Simulation summary

a half-Heusler ZrCoBi(110)/orthorhombic GeSe(001) junction was studied in r2SCAN+rVV10 with HSE06 band edges, where its band offset VBM(ZrCoBi) − VBM(GeSe) equals -0.465 eV and its band offset CBM(ZrCoBi) − CBM(GeSe) equals -0.501 eV.